Calculated properties

Formula & Symmetry & Method & Formation energy from the elements [eV atom⁻¹] & experimental value \\
\hline
LaZrN2 & R-3m & r²SCAN+rVV10 & -1.8 & - \\
orthorhombic ordered Ba$_{0.25}$Sr$_{0.75}$Al$_2$ & Pmm2 & r2SCAN meta-GGA & -0.3 & - \\
tetragonal La$_5$RhTe$_4$ & P4/nmm & DFT (PBEsol) & -1.4 & - \\
Cu3AsS4 & P-43m & HSE06+D3 & -0.3 & Cu3AsS4 (phase not stated): formation enthalpy -172.2 kJ/mol (298 K, EMF) \\
monoclinic Ca$_3$Au$_2$O$_4$ & C2/m & r2SCAN meta-GGA & -2.1 & - \\
SrCaAlTaO6 & F-43m & r2SCAN meta-GGA & -3.3 & - \\
cubic Sc$_2$Fe$_3$Co & P4$_3$32 & r2SCAN meta-GGA & -0.2 & - \\
SrTi8NbGa26AlO5 & I4mm & r2SCAN meta-GGA & -0.9 & - \\
cubic Cu$_3$SbS$_3$ & P2$_1$3 & r²SCAN+rVV10 & -0.2 & Cu3SbS3 (phase not stated): formation enthalpy -189.3 kJ/mol, or -0.2803 eV/atom (298 K, EMF) \\
orthorhombic HfTiRuIr & Cmcm & OFR2 & -0.9 & - \\
orthorhombic GdYFe$_2$O$_6$ & Pmc2$_1$ & HSE06 hybrid DFT & -2.7 & - \\
rhombohedral SbSiTe3 & R-3, #148 & HSE06+D3 & -0.1 & - \\